Calculated properties

At the r2SCAN level, AlGaO3 (R-3, No. 148) (remark: doubtful: it includes the strain energy of another functional's geometry) shows a ΔE relative to the R32 configuration of -5.988 meV atom⁻¹.